1. Ti2ZnB2 (Cmmm): r²SCAN bulk modulus 177 GPa
2. rhombohedral TaLi6KO6 (R-3m): r²SCAN bulk modulus 103 GPa
3. orthorhombic CuMgSr (Pnma): GGA-PBE bulk modulus 32 GPa
4. half-Heusler BiNiZr: r²SCAN bulk modulus 115 GPa